Simulation summary

interstitial C near the interface of nitrided SiO2 on 4H-SiC(11-20) (0.9 Å into the 4H-SiC from interface 2, bonded to 1 O at charge +2, bonded to 1 N + 3 Si at charge -2) was studied in HISS (remark: one site in one model; shallow levels aren't counted; includes a wider rearrangement of the stack; its depth differs with its charge), where its stable charge state at the VBM of 4H-SiC equals 2 e and its stable defect charge in the n-type limit (EF = E_CBM) of 4H-SiC equals -2 e.